Computed values

According to r2SCAN, Ag3NiLa4 (P4/mmm) has an intensity reflection coefficient at 450 nm of 44 %, an intensity reflection coefficient at 550 nm of 53 %, an intensity reflection coefficient at 633 nm of 51 % and an intensity reflection coefficient at 650 nm of 52 %.
At the r2SCAN level, Ga3MoMg2 (Cmcm) shows an intensity reflection coefficient at 450 nm of 47 %, an intensity reflection coefficient at 550 nm of 48 %, an intensity reflection coefficient at 633 nm of 46 % and an intensity reflection coefficient at 650 nm of 47 %.
At the r2SCAN level, Ir7Sc3Si4 (C2/m) shows an intensity reflection coefficient at 450 nm of 49 %, an intensity reflection coefficient at 550 nm of 50 %, an intensity reflection coefficient at 633 nm of 53 % and an intensity reflection coefficient at 650 nm of 53 %.
At the r2SCAN level, Ti2HfC3 (Immm) shows an intensity reflection coefficient at 450 nm of 44 %, an intensity reflection coefficient at 550 nm of 45 %, an intensity reflection coefficient at 633 nm of 46 % and an intensity reflection coefficient at 650 nm of 47 %.
At the r2SCAN level, PdSe (palladium monoselenide) (P42/mmc) shows an intensity reflection coefficient at 450 nm of 41 %, an intensity reflection coefficient at 550 nm of 47 %, an intensity reflection coefficient at 633 nm of 51 % and an intensity reflection coefficient at 650 nm of 51 %.
According to r2SCAN, Pt2PdLa4 (C2/m) has an intensity reflection coefficient at 450 nm of 40 %, an intensity reflection coefficient at 550 nm of 50 %, an intensity reflection coefficient at 633 nm of 52 % and an intensity reflection coefficient at 650 nm of 53 %.
According to r2SCAN, In8Zn3Ba3 (Immm) has an intensity reflection coefficient at 450 nm of 65 %, an intensity reflection coefficient at 550 nm of 65 %, an intensity reflection coefficient at 633 nm of 66 % and an intensity reflection coefficient at 650 nm of 66 %.
According to r2SCAN, Y3Au4Ge4 (Immm) has an intensity reflection coefficient at 450 nm of 51 %, an intensity reflection coefficient at 550 nm of 51 %, an intensity reflection coefficient at 633 nm of 50 % and an intensity reflection coefficient at 650 nm of 49 %.
According to r2SCAN, PtBe12 (I4/mmm) has an intensity reflection coefficient at 450 nm of 43 %, an intensity reflection coefficient at 550 nm of 43 %, an intensity reflection coefficient at 633 nm of 46 % and an intensity reflection coefficient at 650 nm of 47 %.
At the r2SCAN level, NpCdRb2O6 (Fm-3m) shows an intensity reflection coefficient at 450 nm of 28 %, an intensity reflection coefficient at 550 nm of 18 %, an intensity reflection coefficient at 633 nm of 14 % and an intensity reflection coefficient at 650 nm of 14 %.
At the r2SCAN level, VRu2Ge (P4/mmm) shows an intensity reflection coefficient at 450 nm of 55 %, an intensity reflection coefficient at 550 nm of 59 %, an intensity reflection coefficient at 633 nm of 56 % and an intensity reflection coefficient at 650 nm of 56 %.
According to r2SCAN, Zn2Ag4MgCa (R-3m) has an intensity reflection coefficient at 450 nm of 49 %, an intensity reflection coefficient at 550 nm of 86 %, an intensity reflection coefficient at 633 nm of 89 % and an intensity reflection coefficient at 650 nm of 89 %.
At the r2SCAN level, Sr3Sn4Sb (I4/mcm) shows an intensity reflection coefficient at 450 nm of 47 %, an intensity reflection coefficient at 550 nm of 52 %, an intensity reflection coefficient at 633 nm of 54 % and an intensity reflection coefficient at 650 nm of 54 %.
According to r2SCAN, Al5MnSc (P4/mmm) has an intensity reflection coefficient at 450 nm of 56 %, an intensity reflection coefficient at 550 nm of 52 %, an intensity reflection coefficient at 633 nm of 55 % and an intensity reflection coefficient at 650 nm of 56 %.
At the r2SCAN level, Sr2Rh4AgSb3 (P-4m2) shows an intensity reflection coefficient at 450 nm of 48 %, an intensity reflection coefficient at 550 nm of 51 %, an intensity reflection coefficient at 633 nm of 51 % and an intensity reflection coefficient at 650 nm of 51 %.
According to r2SCAN, Ca2Ag2Au3 (C2/m) has an intensity reflection coefficient at 450 nm of 60 %, an intensity reflection coefficient at 550 nm of 68 %, an intensity reflection coefficient at 633 nm of 70 % and an intensity reflection coefficient at 650 nm of 71 %.